Ti2LiNa3Se6 (space group C2/m) by DFT (r2SCAN) => energy offset between the first and second valence bands 0.00 eV
Sn3In2S7 (space group P2_1/m) by DFT (r2SCAN) => energy offset between the first and second valence bands 0.24 eV